transition-state theory on rev-vdW-DF2//r²SCAN+rVV10 (no better than guessing on published processes) predicts that the initial uptake of MoCl5 after the inhibitor (dimethylamino)trimethylsilane (100 Pa; a layer with a one-molecule gap in each cell wherever it stays) on bare Cu(111) as against amorphous SiO2 with 4.1 × 10¹⁴ OH/cm² (precursor at 10 Pa) (remark: this method missed its lab check on sticking probabilities; first steps on ideal surfaces, not a film's selectivity; one patch of a glass that a learned potential made; the slab has a lower form; this approach missed its lab check on selectivity) has a log10 of the uptake rate on Cu(111) over that on SiO2 (250 °C) of 8.4.